DFT results

Formula, Symmetry, System, Theory, Remark, Result, observed
MgTa2Zr, "P4mm, no. 99", -, DFT-HSE06, doubtful: it includes the strain energy of another functional's geometry, ΔHf 0.20 eV per atom, -
Ba2CoSi, "R3m, no. 160", -, DFT-PBEsol, -, stiffness matrix element C13 3.32 GPa; stiffness matrix element C33 28.17 GPa; stiffness matrix element C44 1.22 GPa; Poisson's ratio (Voigt–Reuss–Hill average) 0.363, -
CsKScBiTe4, "P2/m, no. 10", -, DFT (LDA), -, ΔHf -1.00 eV per atom, -
WSTe, "R3m, no. 160", "(0001) biaxial strain, ε∥ = -1.5%, ε⊥ = 0", rev-vdW-DF2, -, calculated Eg (direct) 1.386 eV, -
YGaSi2, "P4/mmm, no. 123", -, DFT-HSE06, -, bulk modulus K 83 GPa, -
CaPdF6, "Fm-3m, no. 225", +1% biaxial strain parallel to (111), DFT-r2SCAN, -, calculated VBM–CBM gap 2.56 eV, -
Cs2Li3At5, "C2/m, no. 12", +1.2% biaxial strain parallel to (100), optB88-vdW, -, E_strain 0.702 meV atom⁻¹; mean in-plane stress (negative in compression) 0.205 GPa, -
cobalt phosphosulfide, "Pmn21, no. 31", +2% axial strain in the [100] direction, DFT-PBEsol, -, mean atomic volume 13.2 Å³ per atom, -
SrAg2Cu, "R3m, no. 160", -, MACE-MPA-0 (machine-learned potential), without LO-TO splitting, maximum zone-center phonon frequency (no LO-TO splitting) 158 cm⁻¹, -
VCuNi, P-6m2, on the lattice of VPtNi, DFT-PBEsol, -, N(E) within ~0.2 eV of EF 0.990 states/eV per atom; avg. Fermi velocity vF 2.665 10⁵ m/s, -
Ba3SrPt2I2, Pm, -, PET-MAD-S 1.6 (machine-learned potential), -, mean atomic volume 35.7 Å³ per atom, -
Cr7Ir, I4/mmm, -, DFT-r2SCAN, doubtful, ρ 8.706 g/cm^3; average nearest-neighbor distance 2.564 Å; lattice parameter a 4.180 Å; unit cell dimension c 12.14 Å; mean distance between the chromium site and the 8 closest atoms 2.578 Å, -
TiTa2Mo5, "I4/mmm, no. 139", -, DFT-r2SCAN, -, 300 K lattice-scattering resistivity in the basal plane 6.581 μΩ cm; phonon resistivity ρph parallel to c at T = 300 K 6.437 μΩ cm; electron-phonon coupling constant λ 0.329; 300 K electron mean free path 11.44 nm, -
LiAgTa2Se6, R3, -, HISS, -, calculated Eg (direct) 1.622 eV, -
SrAlInSnO6, R3, -1% biaxial strain in the (11-20) plane, DFT-r2SCAN, -, low-frequency dielectric constant 8.9, -
KZnSb, "F-43m, no. 216", -, PET-OMat-S (machine-learned potential), -, stiffness matrix element C11 61.45 GPa; stiffness matrix element C12 6.59 GPa; stiffness matrix element C44 -4.83 GPa, -
AgIrS2, "R-3m, no. 166", -, DFT (LDA), -, ΔHf -0.22 eV per atom, -
Mn2CoNi9, "P-3m1, no. 164", -, DFT-PBEsol, -, magnetic moment per atom 1.15 μB/atom, -
CaRh2TlSi, "I4mm, no. 107", under 5 GPa, PBEsol+DMFT, -, largest persistent d-electron local moment in the paramagnet 0.000 Bohr magnetons; maximum instantaneous local moment of a d shell 1.126 Bohr magnetons; effective mass enhancement 1.048, -
Cs3NaS, "Pm-3m, no. 221", -, DFT-r2SCAN, -, direction-averaged hole mass mh (harmonic mean) 1.054 m_e, -
cubic perovskite BaFeO3, -, -1.2% biaxial strain parallel to (111), PET-OMat-S (machine-learned potential), without LO-TO splitting, maximum zone-center phonon frequency (no LO-TO splitting) 446 cm⁻¹, -
PtAl, P4/nmm, -, HSE12s, -, N(E) within ~0.4 eV of EF 0.234 states/eV per atom, -
Rb2SeBr4, "I4/mmm, no. 139", -, optB88-vdW, -, lowest q = 0 optical phonon frequency ν_opt (minus sign if imaginary) 23.23 cm⁻¹, -
Hf2ZrTiN4, "Pmmm, no. 47", -, LDA (VWN), -, N(E) within ~0.2 eV of EF 0.361 states/eV per atom, -
AuCNS, "Pnnm, no. 58", -, M11-L, doubtful, direction-averaged hole mass mh (harmonic mean) 0.837 m_e, -
La2RhCuC, P4/mmm, on the lattice of La2RhAuC, DFT-PBEsol, -, c-axis resistivity–mean free path product 15.94 10⁻¹⁶ Ω m², -
Zn3Ga, "I4/mmm, no. 139", -, DFT-HSE06, -, lowest q = 0 optical phonon frequency ν_opt (minus sign if imaginary) 93.16 cm⁻¹, -
Sn2PbSi, I-42d, -, DFT-PBEsol, -, ΔHf 0.18 eV per atom, -
BaSrAuSb, "F-43m, no. 216", -, DFT-r2SCAN, -, ΔHf -1.08 eV per atom, -
In2AsSb, "P-4m2, no. 115", -, DFT-PBEsol, -, average nearest-neighbor distance 2.703 Å; lattice parameter a 4.462 Å; unit cell dimension c 6.305 Å; mean distance between the indium site and the 4 closest atoms 2.733 Å, -
LiBeSb, F-43m, -, DFT-r2SCAN, -, ΔHf -0.25 eV per atom, -
germanium disulfide, "P42/mnm, no. 136", -, DFT-r2SCAN, -, lattice parameter a 5.938 Å; unit cell dimension c 3.432 Å; ρ 3.753 g/cm^3; average nearest-neighbor distance 2.325 Å; average distance between Ge and its 6 nearest neighbours 2.427 Å, "GeS2 (orthorhombic, Fdd2): density 3.01 g/cm³"